We ran DFT-PBEsol on zinc atoms randomly occupying iridium lattice sites in Ir (Fm-3m) (5.8 defects per 100 lattice sites) and found that its typical distance from Zn to the nearest Zn is 3.44 Å, its typical distance from Zn to the nearest Ir is 2.70 Å and its typical distance from Ir to the nearest Ir is 2.69 Å.